DFT results

- gas-phase reaction MoH2Cp2 + SiH(OSiH3)3 → MoH(Si(OSiH3)3)Cp2 + H2, second reactant: a molecular model of a hydride; surface modeled: silica: PW6B95-D3(BJ)//ωB97X-D3(BJ) (remark: not checked against measurements) activation enthalpy at 298 K (from separated reactants, singlet path) 162.1 kJ/mol
- gas-phase reaction AlFI2 + HI → AlI3 + HF: ωB97M-V//ωB97X-D3(BJ) (remark: this method missed its lab check on activation energies; the saddle lies below the separated products) activation enthalpy at 298 K (from separated reactants, singlet path) 5.4 kJ/mol
- gas-phase reaction TiFI3 + HF → TiF2I2 + HI: PW6B95-D3(BJ)//ωB97X-D3(BJ) (remark: the same calculation in ωB97M-V missed its lab check on activation energies) activation enthalpy at 298 K (from separated reactants, singlet path) 32.5 kJ/mol
- the gas-phase protolysis HfFI3 + HF → HfF2I2 + HI: PW6B95-D3(BJ)//ωB97X-D3(BJ) (remark: the same calculation in ωB97M-V missed its lab check on activation energies) activation enthalpy at 298 K (from separated reactants, singlet path) 2.0 kJ/mol
- gas-phase reaction PtF6 + HCOOH → Pt(HCOO)F5 + HF: r2SCAN-D4//ωB97X-D3(BJ) (remark: the same calculation in ωB97M-V missed its lab check on activation energies; strong spin-orbit coupling is left out) activation enthalpy at 298 K (from separated reactants, triplet path) 48.9 kJ/mol
- the gas-phase protolysis SiH3N(CH3)2 + (CH3)2NNH2 → SiH3NHN(CH3)2 + HN(CH3)2: PW6B95-D3(BJ)//ωB97X-D3(BJ) (remark: the same calculation in ωB97M-V missed its lab check on activation energies) activation enthalpy at 298 K (from separated reactants, singlet path) 94.4 kJ/mol
- gas-phase abstraction Cu(P(CH3)3)(acac) + O → Cu(CH3C(O)CHC(CH2)O)(P(CH3)3) + OH, acac: acetylacetonate: PBE0-D3(BJ)//ωB97X-D3(BJ) (remark: the same calculation in ωB97M-V missed its lab check on activation energies; the saddle lies below the separated products) activation enthalpy at 298 K (from separated reactants, triplet path) -58.5 kJ/mol
- gas-phase ligand exchange Hf(N(CH3)2)4 + SiH2I2 → Hf(N(CH3)2)3I + SiH2IN(CH3)2: r2SCAN-D4//ωB97X-D3(BJ) (remark: not checked against measurements) activation enthalpy at 298 K (from separated reactants, singlet path) -19.0 kJ/mol